LAK run on monoclinic AlMg₅ [P2/m] (remark: doubtful: it includes the strain energy of another functional's geometry) finished: enthalpy of formation = 0.03 eV/atom
GW (G0W0 from PBE) run on PbAl2ZrO6 [P4/mmm] finished: calculated lowest direct bandgap = 3.937 eV
SCAN run on rhombohedral Ga₂InLuO₆ [R3], +1.6% isotropic strain within the (0001) plane finished: effective mass of electrons = 0.27 m₀
PET-OMAD-S+D3(BJ) (machine-learned potential) run on orthorhombic ordered AlP₀.₇₅As₀.₂₅ [Amm2] finished: enthalpy of formation = -0.47 eV/atom
DFT (PBEsol) run on copper (Cu) finished: lattice constant a = 3.564 Å, D_calc = 9.322 g/cc, average nearest-neighbor distance = 2.520 Å; vs experiment: a = 3.61 Å (fcc, 298 K), density 8900 kg/m³ (300 K)
DFT (PBE) run on HfGeO4 [Cmmm] finished: lowest q = 0 optical phonon frequency ν_opt (minus sign if imaginary) = 117.0 cm^-1
DFT (PBEsol) run on tetragonal Co₅Fe₂Ni [P4/mmm], uniaxial strain ε = +2% along [001] finished: average DOS within approximately ±0.2 eV of the Fermi level = 1.129 states/eV per atom, spin polarization near the Fermi level = -64.55 %, largest on-site spin moment = 2.377 Bohr magnetons, strain-induced change in total energy = 2.472 meV/atom, uniaxial stress (+ tensile, − compressive) = 3.925 GPa
MACE-MPA-0 (machine-learned potential) run on rhombohedral Al₂BaO₆Ti [R32] finished: mean atomic volume = 11.2 Å^3/atom